DFT results

Compound  Space group  Case  Method  Density of states within about 0.2 eV of the Fermi level [states/eV per atom]
Pt₂Au  P-3m1  (0001) facet, 13.9 Å thin film  r²SCAN+SOC  0.946